Relaxed structures from a DFT study of these cases:
- HfCl4 adsorbed on a full inhibitor layer of butanethiol (bound by BuSH + NH2* → C4H9S* + NH3; 3.8 per nm²) on aminated monoclinic HfO2(001), with 3.8 bridging NH2 and 3.8 bridging OH per nm²
- the reaction O-H* + HfCl4 → O-HfCl3* + HCl at a full inhibitor layer of butanethiol (bound by BuSH + NH2* → C4H9S* + NH3; 3.8 per nm²) on aminated monoclinic HfO2(001), with 3.8 bridging NH2 and 3.8 bridging OH per nm²
- the reaction [C4H9S]* + HfCl4 → Cl* + [C4H9S]HfCl3 at a full inhibitor layer of butanethiol (bound by BuSH + NH2* → C4H9S* + NH3; 3.8 per nm²) on aminated monoclinic HfO2(001), with 3.8 bridging NH2 and 3.8 bridging OH per nm²
- HfCl4 adsorbed on a full inhibitor layer of butanethiol (bound by BuSH + NH2* → C4H9S* + NH3; 3.8 per nm²), less one molecule per cell, on aminated monoclinic HfO2(001), with 3.8 bridging NH2 and 3.8 bridging OH per nm²
- the reaction N-H* + HfCl4 → N-HfCl3* + HCl at a full inhibitor layer of butanethiol (bound by BuSH + NH2* → C4H9S* + NH3; 3.8 per nm²), less one molecule per cell, on aminated monoclinic HfO2(001), with 3.8 bridging NH2 and 3.8 bridging OH per nm²
- the reaction O-H* + HfCl4 → O-HfCl3* + HCl at a full inhibitor layer of butanethiol (bound by BuSH + NH2* → C4H9S* + NH3; 3.8 per nm²), less one molecule per cell, on aminated monoclinic HfO2(001), with 3.8 bridging NH2 and 3.8 bridging OH per nm²
- the reaction [C4H9S]* + HfCl4 → Cl* + [C4H9S]HfCl3 at a full inhibitor layer of butanethiol (bound by BuSH + NH2* → C4H9S* + NH3; 3.8 per nm²), less one molecule per cell, on aminated monoclinic HfO2(001), with 3.8 bridging NH2 and 3.8 bridging OH per nm²

They can include metastable forms and reference structures, such as a clean host or a free molecule. Learned potentials proposed many of the starting structures, and made any amorphous part.

A slab (C16Cl3H51Hf33N4O64S4), relaxed in r2SCAN+rVV10 with the first 40 atoms held:
175
Lattice="10.179 0 0 0 10.3684 0 0 0 35" pbc="T T F"
H 9.373 1.047 6
H 4.284 1.05 6.001
H 4.287 6.232 6
H 9.374 6.232 6.001
H 3.098 2.048 6.49
H 8.188 2.046 6.488
H 3.101 7.231 6.486
H 8.187 7.23 6.488
N 3.767 1.36 6.815
N 8.857 1.359 6.814
N 3.769 6.543 6.813
N 8.856 6.543 6.814
O 4.429 3.962 7.258
O 9.518 3.962 7.258
O 4.428 9.146 7.258
O 9.518 9.146 7.258
H 0.518 0.019 7.366
H 5.608 0.019 7.366
H 0.519 5.203 7.366
H 5.607 5.203 7.37
O 1.145 0.739 7.639
O 6.234 0.739 7.64
O 1.146 5.925 7.638
O 6.234 5.923 7.642
Hf 2.993 4.974 8.156
Hf 8.082 4.974 8.157
Hf 2.992 10.159 8.157
Hf 8.082 10.158 8.157
Hf 5.071 2.413 8.383
Hf 10.161 2.412 8.382
Hf 5.071 7.597 8.383
Hf 10.16 7.596 8.383
O 1.775 3.385 8.637
O 6.864 3.384 8.637
O 1.775 8.568 8.637
O 6.864 8.569 8.637
O 3.574 1.24 9.471
O 8.664 1.239 9.47
O 3.574 6.424 9.47
O 8.663 6.423 9.471
O 4.039 3.893 9.782
O 9.123 3.891 9.792
O 4.033 9.076 9.788
O 9.124 9.078 9.79
O 0.795 1.677 10.307
O 5.879 1.684 10.312
O 0.792 6.862 10.302
O 5.884 6.868 10.309
Hf 2.459 2.783 10.658
Hf 7.543 2.783 10.663
Hf 2.451 7.967 10.656
Hf 7.549 7.965 10.665
Hf 4.7 0.23 11.107
Hf 9.789 0.238 11.11
Hf 4.71 5.413 11.101
Hf 9.791 5.417 11.11
O 1.308 4.285 11.383
O 6.421 4.305 11.383
O 1.298 9.466 11.393
O 6.41 9.476 11.38
O 3.144 1.354 12.04
O 3.147 6.535 12.032
O 8.226 1.359 12.05
O 8.226 6.539 12.069
O 3.625 3.868 12.362
O 8.714 3.882 12.401
O 3.602 9.057 12.379
O 8.717 9.058 12.39
O 0.391 6.121 12.942
O 0.377 0.936 12.966
O 5.472 0.911 12.958
O 5.471 6.104 12.962
Hf 2.061 4.959 13.295
Hf 7.148 4.969 13.307
Hf 2.029 10.129 13.305
Hf 7.158 10.161 13.284
Hf 4.281 2.373 13.696
Hf 9.383 2.405 13.738
Hf 4.238 7.553 13.697
Hf 9.411 7.574 13.733
O 5.991 3.477 14.011
O 5.927 8.732 14.048
O 0.874 3.53 14.078
O 0.868 8.706 14.099
O 2.745 1.234 14.591
O 7.836 1.257 14.615
O 2.73 6.432 14.584
O 7.819 6.461 14.671
O 3.224 3.886 14.984
O 8.299 3.947 15.088
O 3.187 9.058 15.061
O 8.247 9.123 15.055
O 5.097 6.857 15.549
O 5.041 1.66 15.637
O 10.152 1.695 15.634
O 0.018 6.788 15.564
Hf 6.691 7.947 15.849
Hf 1.702 2.747 15.975
Hf 6.664 2.826 15.977
Hf 1.697 7.872 16.078
Hf 3.786 0.209 16.292
Hf 8.853 0.337 16.288
Hf 3.985 5.308 16.285
Hf 8.945 5.456 16.338
O 5.725 4.371 16.708
O 0.336 9.452 16.723
O 0.454 4.263 16.76
O 5.615 9.489 16.813
O 2.425 1.34 17.085
O 2.756 6.617 17.103
O 7.638 1.57 17.188
O 7.672 6.815 17.234
H 0.839 4.556 17.604
H 0.686 9.615 17.625
H 6.1 9.778 17.605
S 2.97 3.982 18.212
S 2.686 9.386 18.338
H 4.262 1.948 18.435
S 8.135 4.301 18.635
Cl 0.232 6.716 18.56
S 8.167 9.358 18.656
C 4.078 2.822 19.068
H 3.309 7.22 19.141
H 9.714 2.592 19.188
H 5.024 3.347 19.223
Hf 8.005 6.82 19.28
H 7.585 1.125 19.482
H 0.209 4.197 19.5
C 9.498 3.576 19.618
C 3.34 8.224 19.562
H 4.379 8.495 19.745
H 6.277 10.352 19.787
C 7.357 0.125 19.856
Cl 5.785 6.361 19.872
H 2.485 1.906 20.17
C 3.441 2.4 20.38
H 1.492 8.044 20.644
H 4.416 0.513 20.673
C 2.533 8.315 20.848
H 9.816 9.541 20.898
H 9.725 0.91 21.03
H 3.214 3.301 20.962
C 9.117 3.5 21.095
C 4.325 1.47 21.2
H 2.519 9.351 21.206
H 5.335 1.894 21.266
H 8.496 2.621 21.284
C 7.834 10.281 21.283
H 8.503 4.363 21.353
Cl 8.809 6.95 21.52
C 9.345 10.348 21.463
H 3.111 6.371 21.561
H 0.814 4.333 21.707
H 7.465 9.325 21.666
H 7.355 0.689 21.894
H 0.744 2.589 21.875
C 3.088 7.401 21.937
C 0.16 3.506 22.01
H 4.131 7.669 22.142
H 2.757 0.839 22.554
C 3.775 1.234 22.599
C 9.744 10.243 22.927
H 1.233 7.179 23.036
H 0.644 10.343 23.055
H 4.383 0.52 23.158
H 3.74 2.166 23.167
C 2.27 7.47 23.219
H 9.451 9.273 23.335
H 9.263 0.65 23.527
C 9.953 3.678 23.472
H 9.449 4.635 23.623
H 2.261 8.486 23.622
H 9.273 2.889 23.8
H 2.676 6.812 23.989
H 0.651 3.652 24.121

A slab (C16H52Hf32N4O64S4), relaxed in r2SCAN+rVV10 with the first 40 atoms held:
172
Lattice="10.179 0 0 0 10.3684 0 0 0 30" pbc="T T F"
H 9.373 1.047 6
H 4.284 1.05 6.001
H 4.287 6.232 6
H 9.374 6.232 6.001
H 3.098 2.048 6.49
H 8.188 2.046 6.488
H 3.101 7.231 6.486
H 8.187 7.23 6.488
N 3.767 1.36 6.815
N 8.857 1.359 6.814
N 3.769 6.543 6.813
N 8.856 6.543 6.814
O 4.429 3.962 7.258
O 9.518 3.962 7.258
O 4.428 9.146 7.258
O 9.518 9.146 7.258
H 0.518 0.019 7.366
H 5.608 0.019 7.365
H 0.519 5.203 7.365
H 5.607 5.203 7.37
O 1.145 0.739 7.639
O 6.234 0.739 7.64
O 1.146 5.925 7.638
O 6.234 5.923 7.642
Hf 2.993 4.974 8.156
Hf 8.082 4.974 8.157
Hf 2.992 10.159 8.157
Hf 8.082 10.158 8.157
Hf 5.071 2.413 8.383
Hf 10.161 2.412 8.382
Hf 5.071 7.597 8.383
Hf 10.16 7.596 8.383
O 1.775 3.385 8.637
O 6.864 3.384 8.637
O 1.775 8.568 8.637
O 6.864 8.569 8.637
O 3.574 1.24 9.471
O 8.664 1.239 9.47
O 3.574 6.424 9.47
O 8.663 6.423 9.471
O 4.038 3.896 9.779
O 9.128 3.895 9.78
O 4.038 9.081 9.779
O 9.128 9.08 9.779
O 0.783 1.694 10.328
O 5.871 1.695 10.329
O 0.782 6.878 10.328
O 5.871 6.879 10.329
Hf 2.462 2.78 10.658
Hf 7.55 2.78 10.659
Hf 2.461 7.964 10.658
Hf 7.551 7.965 10.659
Hf 4.7 0.225 11.109
Hf 9.79 0.225 11.108
Hf 4.701 5.409 11.108
Hf 9.789 5.409 11.108
O 1.326 4.307 11.367
O 6.416 4.308 11.368
O 1.326 9.492 11.367
O 6.416 9.493 11.367
O 3.135 1.344 12.043
O 8.224 1.345 12.043
O 3.136 6.528 12.042
O 8.224 6.528 12.044
O 3.625 3.855 12.349
O 3.625 9.04 12.349
O 8.714 3.857 12.352
O 8.714 9.04 12.35
O 0.345 0.869 13.007
O 5.433 0.867 13.01
O 0.346 6.053 13.005
O 5.434 6.05 13.008
Hf 7.145 4.949 13.284
Hf 2.057 4.951 13.28
Hf 2.056 10.135 13.282
Hf 7.147 10.135 13.282
Hf 4.29 2.398 13.708
Hf 9.379 2.397 13.709
Hf 4.291 7.582 13.706
Hf 9.378 7.579 13.707
O 0.912 3.449 14.015
O 6.004 3.443 14.014
O 0.912 8.631 14.012
O 6.004 8.631 14.012
O 2.728 1.274 14.6
O 7.816 1.274 14.601
O 2.728 6.459 14.597
O 7.816 6.456 14.601
O 3.193 3.936 14.962
O 8.283 3.933 14.971
O 3.193 9.12 14.965
O 8.283 9.118 14.966
O 4.97 1.799 15.709
O 10.066 1.793 15.696
O 4.976 6.981 15.695
O 10.066 6.972 15.695
Hf 1.674 2.73 15.975
Hf 6.761 2.729 15.981
Hf 1.673 7.913 15.974
Hf 6.762 7.918 15.976
Hf 3.794 0.221 16.246
Hf 8.886 0.221 16.246
Hf 3.799 5.405 16.241
Hf 8.883 5.403 16.252
O 0.559 4.445 16.624
O 5.657 4.457 16.607
O 0.56 9.629 16.615
O 5.649 9.634 16.617
H 1.162 5.143 17.001
H 6.256 5.155 16.991
H 1.162 10.33 16.99
H 6.25 10.332 16.996
O 2.279 1.196 17.088
O 7.379 1.2 17.093
O 2.29 6.384 17.088
O 7.378 6.391 17.093
H 9.977 2.372 18.026
H 4.885 7.525 18.035
H 9.971 7.537 18.02
H 5.042 2.533 18.189
S 3.009 3.861 18.158
S 8.077 3.857 18.18
S 2.997 9.039 18.164
S 8.089 9.049 18.17
C 9.284 2.646 18.823
C 4.184 7.824 18.819
C 9.27 7.824 18.808
H 3.647 1.707 18.923
C 4.184 2.657 18.854
H 8.705 1.758 19.091
H 3.6 6.945 19.1
H 8.684 6.94 19.072
H 0.437 4.072 19.735
H 0.47 9.203 19.715
H 5.556 9.231 19.683
H 1.46 6.918 19.767
H 6.551 6.947 19.829
C 10.062 3.172 20.019
C 10.046 8.337 20.006
C 4.956 8.374 20.003
H 5.232 4.031 20.134
C 4.662 3.101 20.227
H 6.428 1.875 20.295
H 0.642 2.417 20.264
C 0.773 7.242 20.557
C 5.871 7.314 20.607
H 0.162 6.367 20.808
H 4.254 8.735 20.761
H 9.348 8.672 20.78
H 4.983 1.08 20.891
C 5.523 2.033 20.894
H 3.79 3.32 20.854
H 5.272 6.452 20.923
H 8.492 4.244 21.023
C 9.201 3.439 21.245
H 8.596 2.551 21.456
H 7.221 8.75 21.495
H 2.127 8.6 21.556
C 1.553 7.698 21.781
C 6.663 7.857 21.788
H 2.251 6.931 22.126
H 7.375 7.123 22.172
C 5.89 2.407 22.323
H 0.478 4.671 22.287
H 6.419 3.363 22.355
C 10.032 3.794 22.471
H 0.879 7.934 22.609
H 5.997 8.139 22.607
H 0.517 2.97 22.743
H 6.533 1.655 22.784
H 4.994 2.504 22.94
H 9.399 4.01 23.334

A slab (C16Cl4H52Hf33N4O64S4), relaxed in r2SCAN+rVV10 with the first 40 atoms held:
177
Lattice="10.179 0 0 0 10.3684 0 0 0 35" pbc="T T F"
H 9.373 1.047 6
H 4.284 1.05 6.001
H 4.287 6.232 6
H 9.374 6.232 6.001
H 3.098 2.048 6.49
H 8.188 2.046 6.488
H 3.101 7.231 6.486
H 8.187 7.23 6.488
N 3.767 1.36 6.815
N 8.857 1.359 6.814
N 3.769 6.543 6.813
N 8.856 6.543 6.814
O 4.429 3.962 7.258
O 9.518 3.962 7.258
O 4.428 9.146 7.258
O 9.518 9.146 7.258
H 0.518 0.019 7.366
H 5.608 0.019 7.366
H 0.519 5.203 7.366
H 5.607 5.203 7.37
O 1.145 0.739 7.639
O 6.234 0.739 7.64
O 1.146 5.925 7.638
O 6.234 5.923 7.642
Hf 2.993 4.974 8.156
Hf 8.082 4.974 8.157
Hf 2.992 10.159 8.157
Hf 8.082 10.158 8.157
Hf 5.071 2.413 8.383
Hf 10.161 2.412 8.382
Hf 5.071 7.597 8.383
Hf 10.16 7.596 8.383
O 1.775 3.385 8.637
O 6.864 3.384 8.637
O 1.775 8.568 8.637
O 6.864 8.569 8.637
O 3.574 1.24 9.471
O 8.664 1.239 9.47
O 3.574 6.424 9.47
O 8.663 6.423 9.471
O 4.034 3.894 9.787
O 9.124 3.892 9.784
O 4.036 9.078 9.79
O 9.131 9.08 9.777
O 0.788 1.691 10.313
O 5.878 1.68 10.308
O 0.787 6.871 10.32
O 5.881 6.862 10.307
Hf 2.461 2.778 10.663
Hf 7.547 2.774 10.659
Hf 2.456 7.968 10.667
Hf 7.547 7.966 10.651
Hf 4.699 0.232 11.112
Hf 9.801 0.227 11.106
Hf 4.696 5.419 11.109
Hf 9.791 5.407 11.105
O 1.317 4.285 11.385
O 6.394 4.279 11.39
O 1.343 9.506 11.368
O 6.401 9.48 11.373
O 8.238 1.346 12.037
O 3.138 6.535 12.042
O 8.23 6.532 12.031
O 3.133 1.349 12.061
O 8.711 9.048 12.337
O 3.622 3.863 12.382
O 8.704 3.861 12.369
O 3.629 9.059 12.393
O 0.372 0.898 12.994
O 5.465 0.922 12.974
O 0.358 6.061 12.98
O 5.461 6.1 12.967
Hf 2.05 4.942 13.298
Hf 7.127 4.939 13.29
Hf 7.144 10.139 13.278
Hf 2.077 10.162 13.307
Hf 4.293 2.394 13.738
Hf 9.372 2.391 13.716
Hf 4.294 7.576 13.727
Hf 9.365 7.567 13.669
O 0.915 8.639 13.959
O 5.977 8.678 14.043
O 0.875 3.497 14.085
O 5.951 3.519 14.102
O 2.738 1.286 14.648
O 7.821 1.262 14.585
O 2.717 6.448 14.586
O 7.828 6.432 14.572
O 8.298 9.089 14.946
O 3.171 3.921 15.04
O 8.273 3.9 15.007
O 3.206 9.14 15.086
O 5.04 6.88 15.632
O 10.077 6.929 15.634
O 5.033 1.703 15.655
O 10.11 1.739 15.665
Hf 1.606 7.95 15.894
Hf 6.795 7.874 15.946
Hf 1.665 2.7 15.997
Hf 6.758 2.738 16.033
Hf 8.901 0.208 16.232
Hf 8.896 5.386 16.26
Hf 3.753 5.454 16.285
Hf 3.856 0.269 16.397
O 0.616 9.643 16.637
O 0.543 4.364 16.737
O 5.621 9.449 16.716
O 5.512 4.322 16.77
H 1.216 10.361 16.996
O 7.53 1.287 17.088
O 7.459 6.425 17.074
O 2.461 6.695 17.076
O 2.286 1.196 17.158
H 6.053 9.863 17.483
H 0.909 4.612 17.617
H 5.948 4.609 17.592
H 4.876 7.509 18.042
S 8.195 9.079 18.186
S 7.999 3.988 18.251
S 2.81 4.143 18.326
H 0.171 7.994 18.273
S 3.048 8.993 18.514
H 8.984 6.876 18.561
Cl 5.015 1.176 18.745
H 9.897 2.57 18.741
C 9.401 7.859 18.793
C 4.283 7.706 18.936
H 8.334 1.787 19.051
C 8.906 2.705 19.185
H 3.704 6.814 19.177
H 4.889 4.448 19.517
C 3.918 4.025 19.783
H 5.784 8.993 19.835
H 6.956 6.917 19.922
H 4.09 2.98 20.002
C 5.173 8.118 20.092
H 10.095 5.85 20.209
C 9.624 7.942 20.293
Hf 3.547 0.085 20.546
Cl 1.827 1.61 20.5
H 5.555 6.053 20.505
H 1.307 6.88 20.459
C 6.091 6.999 20.586
H 10.129 8.876 20.558
C 9.009 3.048 20.666
H 9.741 3.846 20.832
C 0.263 6.737 20.753
H 8.66 7.95 20.802
H 3.228 5.786 20.852
H 6.91 2.712 20.988
H 7.369 4.402 20.997
C 3.302 4.703 20.997
H 4.538 8.347 20.963
H 2.276 4.346 21.12
H 9.414 2.157 21.157
C 7.684 3.408 21.33
Cl 5.241 0.729 22.047
C 6.499 7.214 22.037
H 5.145 4.723 22.114
Cl 2.475 9.019 22.089
C 0.153 6.478 22.247
H 7.022 8.163 22.174
C 4.107 4.406 22.259
H 4.147 3.323 22.413
H 7.149 6.412 22.39
H 9.302 6.237 22.517
H 0.782 5.641 22.554
H 5.616 7.234 22.681
C 7.78 3.364 22.848
H 0.453 7.35 22.829
H 8.034 2.358 23.191
H 8.555 4.043 23.215
H 6.836 3.643 23.32
H 3.417 6.16 23.343
C 3.529 5.082 23.494
H 2.542 4.68 23.734
H 4.169 4.928 24.365

A slab (C12ClH43Hf32N4O64S3), relaxed in r2SCAN+rVV10 with the first 40 atoms held:
159
Lattice="10.179 0 0 0 10.3684 0 0 0 35" pbc="T T F"
H 9.373 1.047 6
H 4.284 1.05 6.001
H 4.287 6.232 6
H 9.374 6.232 6.001
H 3.098 2.048 6.49
H 8.188 2.046 6.488
H 3.101 7.231 6.486
H 8.187 7.23 6.488
N 3.767 1.36 6.815
N 8.857 1.359 6.814
N 3.769 6.543 6.813
N 8.856 6.543 6.814
O 4.429 3.962 7.258
O 9.518 3.962 7.258
O 4.428 9.146 7.258
O 9.518 9.146 7.258
H 0.518 0.019 7.366
H 5.608 0.019 7.366
H 0.519 5.203 7.366
H 5.607 5.203 7.37
O 1.145 0.739 7.639
O 6.234 0.739 7.64
O 1.146 5.925 7.638
O 6.234 5.923 7.642
Hf 2.993 4.974 8.156
Hf 8.082 4.974 8.157
Hf 2.992 10.159 8.157
Hf 8.082 10.158 8.157
Hf 5.071 2.413 8.383
Hf 10.161 2.412 8.382
Hf 5.071 7.597 8.383
Hf 10.16 7.596 8.383
O 1.775 3.385 8.637
O 6.864 3.384 8.637
O 1.775 8.568 8.637
O 6.864 8.569 8.637
O 3.574 1.24 9.471
O 8.664 1.239 9.47
O 3.574 6.424 9.47
O 8.663 6.423 9.471
O 4.038 3.896 9.78
O 9.128 3.896 9.779
O 4.039 9.08 9.779
O 9.127 9.08 9.779
O 0.782 1.695 10.329
O 5.872 1.693 10.328
O 0.782 6.879 10.329
O 5.871 6.878 10.329
Hf 2.461 2.781 10.658
Hf 7.551 2.78 10.659
Hf 2.463 7.962 10.658
Hf 7.549 7.965 10.658
Hf 4.701 0.225 11.108
Hf 9.789 0.225 11.108
Hf 4.7 5.41 11.109
Hf 9.791 5.408 11.109
O 1.328 4.31 11.366
O 6.415 4.306 11.369
O 1.328 9.491 11.365
O 6.414 9.491 11.369
O 3.134 1.344 12.043
O 8.226 1.344 12.041
O 3.135 6.528 12.043
O 8.223 6.529 12.044
O 3.628 9.037 12.35
O 8.711 9.041 12.349
O 3.625 3.858 12.351
O 8.716 3.855 12.351
O 0.345 0.862 13.008
O 5.435 0.87 13.008
O 0.341 6.048 13.011
O 5.434 6.051 13.01
Hf 2.057 4.951 13.285
Hf 7.147 4.951 13.283
Hf 2.057 10.131 13.276
Hf 7.145 10.134 13.287
Hf 4.291 2.402 13.704
Hf 9.385 2.396 13.707
Hf 4.295 7.581 13.713
Hf 9.365 7.578 13.704
O 0.929 3.433 14.005
O 6.001 3.453 14.018
O 0.907 8.626 14.007
O 6.005 8.627 14.019
O 2.735 1.268 14.599
O 7.824 1.273 14.594
O 2.73 6.46 14.597
O 7.807 6.456 14.604
O 3.2 3.938 14.977
O 8.282 3.931 14.964
O 3.184 9.117 14.957
O 8.286 9.115 14.968
O 4.978 1.798 15.687
O 10.077 1.793 15.702
O 4.975 6.979 15.725
O 10.059 6.981 15.684
Hf 1.657 7.902 15.949
Hf 1.676 2.736 15.986
Hf 6.762 2.738 15.977
Hf 6.758 7.916 16
Hf 3.796 0.234 16.222
Hf 8.892 0.222 16.243
Hf 8.887 5.4 16.246
Hf 3.795 5.408 16.267
O 0.578 4.468 16.575
O 0.579 9.619 16.639
O 5.669 9.661 16.592
O 5.663 4.441 16.652
H 1.184 5.184 16.937
H 6.271 0.001 16.955
H 6.262 5.136 17.037
H 1.186 10.286 17.05
O 2.337 1.223 17.099
O 7.372 1.206 17.071
O 2.252 6.37 17.07
O 7.401 6.39 17.109
Cl 3.141 8.906 18
H 4.623 2.09 18.068
H 9.67 7.215 18.098
S 8.171 3.834 18.18
S 2.996 3.891 18.194
S 8.09 9.066 18.162
H 9.223 1.678 18.305
H 0.239 3.008 18.422
C 9.443 2.652 18.754
C 9.353 7.946 18.848
C 4.205 2.705 18.871
H 0.05 8.557 19.082
H 5.035 3.294 19.269
H 2.737 1.283 19.504
H 5.063 0.278 19.728
H 7.964 6.63 19.807
C 3.577 1.829 19.942
H 0.044 5.608 20.042
C 8.826 7.244 20.086
H 7.841 1.04 20.239
C 9.441 2.471 20.264
C 4.579 0.843 20.535
H 0.077 1.772 20.495
H 3.167 2.467 20.733
H 7.343 2.668 20.652
C 9.89 6.378 20.749
C 8.132 1.926 20.816
H 9.698 3.414 20.752
H 8.467 7.999 20.795
H 5.378 1.396 21.037
H 0.595 6.986 20.973
H 3.166 9.64 21.003
C 3.923 10.244 21.509
H 8.491 5.114 21.816
H 4.654 9.563 21.948
C 9.369 5.731 22.025
H 3.433 0.413 22.326
C 8.226 1.583 22.296
H 8.983 0.815 22.472
H 10.123 5.096 22.494
H 7.276 1.206 22.681
H 9.072 6.49 22.751
H 8.501 2.46 22.887

A slab (C12Cl4H45Hf33N5O64S3), relaxed in r2SCAN+rVV10 with the first 40 atoms held:
166
Lattice="10.179 0 0 0 10.3684 0 0 0 30" pbc="T T F"
H 9.373 1.047 6
H 4.284 1.05 6.001
H 4.287 6.232 6
H 9.374 6.232 6.001
H 3.098 2.048 6.49
H 8.188 2.046 6.488
H 3.101 7.231 6.486
H 8.187 7.23 6.488
N 3.767 1.36 6.815
N 8.857 1.359 6.814
N 3.769 6.543 6.813
N 8.856 6.543 6.814
O 4.429 3.962 7.258
O 9.518 3.962 7.258
O 4.428 9.146 7.258
O 9.518 9.146 7.258
H 0.518 0.019 7.366
H 5.608 0.019 7.365
H 0.519 5.203 7.365
H 5.607 5.203 7.37
O 1.145 0.739 7.639
O 6.234 0.739 7.64
O 1.146 5.925 7.638
O 6.234 5.923 7.642
Hf 2.993 4.974 8.156
Hf 8.082 4.974 8.157
Hf 2.992 10.159 8.157
Hf 8.082 10.158 8.157
Hf 5.071 2.413 8.383
Hf 10.161 2.412 8.382
Hf 5.071 7.597 8.383
Hf 10.16 7.596 8.383
O 1.775 3.385 8.637
O 6.864 3.384 8.637
O 1.775 8.568 8.637
O 6.864 8.569 8.637
O 3.574 1.24 9.471
O 8.664 1.239 9.47
O 3.574 6.424 9.47
O 8.663 6.423 9.471
O 4.04 3.896 9.766
O 9.127 3.892 9.776
O 4.033 9.082 9.786
O 9.135 9.083 9.775
O 0.79 1.685 10.325
O 5.862 1.704 10.34
O 0.784 6.872 10.322
O 5.868 6.89 10.331
Hf 2.47 2.774 10.654
Hf 7.552 2.775 10.659
Hf 2.454 7.969 10.663
Hf 7.552 7.969 10.654
Hf 4.7 0.221 11.12
Hf 9.8 0.223 11.114
Hf 4.703 5.407 11.098
Hf 9.781 5.408 11.101
O 6.429 4.322 11.347
O 6.425 9.51 11.346
O 1.311 4.284 11.365
O 1.329 9.492 11.391
O 8.233 1.34 12.045
O 3.135 6.529 12.034
O 8.222 6.527 12.032
O 3.121 1.342 12.082
O 3.627 3.843 12.306
O 8.722 9.037 12.331
O 8.716 3.848 12.354
O 3.62 9.049 12.367
O 5.427 0.846 13.018
O 0.357 0.879 13.028
O 5.417 6.03 13.01
O 0.35 6.056 12.982
Hf 2.056 4.946 13.243
Hf 7.138 4.939 13.274
Hf 2.065 10.141 13.324
Hf 7.158 10.137 13.271
Hf 4.287 2.396 13.706
Hf 9.375 2.398 13.727
Hf 4.295 7.587 13.705
Hf 9.381 7.576 13.688
O 6.011 3.416 13.975
O 0.93 8.618 14.006
O 6.028 8.598 13.952
O 0.879 3.491 14.07
O 7.828 1.268 14.6
O 7.834 6.446 14.569
O 2.698 6.461 14.577
O 2.7 1.277 14.72
O 3.186 3.933 14.853
O 8.297 9.117 14.924
O 8.268 3.92 14.975
O 3.214 9.142 15.019
O 4.963 1.812 15.671
O 10.083 1.791 15.749
O 4.958 6.999 15.668
O 10.072 6.955 15.678
Hf 6.765 7.891 15.916
Hf 6.761 2.726 16
Hf 1.674 2.779 15.983
Hf 1.666 7.891 15.954
Hf 8.895 0.205 16.238
Hf 3.755 5.394 16.166
Hf 8.868 5.391 16.25
Hf 3.842 0.267 16.329
O 5.6 4.451 16.541
O 5.67 9.628 16.52
O 0.596 9.613 16.589
O 0.544 4.439 16.705
H 6.207 5.163 16.897
H 1.158 5.145 17.041
O 7.306 6.339 17.014
H 1.146 10.311 17.021
H 6.248 10.281 16.99
O 7.431 1.198 17.079
O 2.319 6.395 17.096
O 2.257 1.203 17.336
N 3.015 3.818 17.466
H 3.774 3.211 17.77
H 4.86 7.44 18.039
S 8.067 8.921 18.077
S 7.928 3.924 18.155
H 9.272 6.817 18.157
S 3.012 8.943 18.192
H 2.547 4.096 18.323
H 0.119 8.208 18.559
Cl 4.92 1.342 18.67
C 9.318 7.759 18.714
H 8.73 1.792 18.829
H 10.049 2.985 18.758
C 4.397 7.966 18.876
C 9.02 2.809 19.078
H 5.12 8.701 19.238
Hf 2.581 0.884 19.481
H 3.337 6.225 19.581
Cl 0.377 0.141 19.83
H 5.82 5.838 19.807
C 4.002 6.999 19.975
H 0.332 5.785 20.137
H 7.455 0.641 20.2
C 9.113 7.426 20.181
H 8.217 6.807 20.291
Cl 2.253 3.03 20.446
H 6.701 3.046 20.567
C 8.858 3.073 20.573
C 5.262 6.383 20.581
H 1.039 7.332 20.571
C 0.159 6.698 20.725
H 8.945 8.346 20.748
H 8.994 4.143 20.756
H 3.45 7.534 20.751
H 5.916 7.197 20.913
C 7.522 2.607 21.147
H 9.675 2.562 21.091
C 7.376 1.091 21.193
H 4.359 4.604 21.438
Cl 3.523 10.212 21.373
H 6.405 0.804 21.6
H 8.153 0.646 21.82
C 4.958 5.46 21.752
H 7.424 3.008 22.16
H 5.877 5.077 22.197
C 0.03 6.349 22.201
H 9.324 5.736 22.388
H 4.404 5.991 22.53
H 0.901 5.793 22.553
H 10.119 7.255 22.804
